the bond-breaking step HCOOH* → CHOH* + O* on chlorine-precovered molybdenum (110), 5.3 Cl nm⁻² (in-plane cell area 1.12 nm²) was studied in harmonic transition-state theory on optB88-vdW//rev-vdW-DF2 (remark: the same calculation in rev-vdW-DF2 missed its lab check on clean surfaces' barriers; the barrier may be too high, as the path starts above the reactants' lowest state; the layer rearranges into a higher form than its reference, and a lower one may exist; any barrier to entering the layer is left out), where its log10 of the reactive sticking coefficient at 300 °C, neglecting site blocking by the layer equals 0.0.

Within HSE06-D3(BJ)//r²SCAN+rVV10, the reaction [C5H7O2]* + Ru(cymene)(chd) → [C5H7O2]Ru(cymene)* + chd (Ru(cymene)(chd) = (1,3-cyclohexadiene)(p-cymene)ruthenium) at a full inhibitor layer of acetylacetone (enol) (bound by Hacac + NH2* → C5H7O2* + NH3; 3.4 per nm²) on a-Si₃N₄ with 4.3 NH₂/nm² and 4.3 NH/nm² (A = 1.16 nm² per cell) (remark: not checked against measurements; its edge-sharing tetrahedra may be unusually reactive; one patch of a glass that a learned potential made; the slab has a lower form) is found to have an overall reaction energy, separated reactants to separated products of 2.42 eV.

the gas-phase dissociation MoOCl(NEtMe)⁺ → MoOCl⁺ + NEtMe was studied in ωB97M-V//ωB97X-D3(BJ) (remark: not checked against measurements), where its energy change on dissociation at 0 K equals 4.16 eV.

the second intermediate in the aqueous cleavage of the Si-Si bond of Si(SiH3)(SnH3)(OH)-SiH3 (a cluster model of SiGeSn) by OH⁻ (3 further explicit waters, etchant at 1 mol/L, associative path; at this point: with the bond broken and a new group on the center) was studied in ωB97M-V/SMD//B3LYP-D4, where its IAO net charge q(Si) of the central atom equals 1.00 e and its IAO partial charge of the leaving silicon atom equals -0.24 e.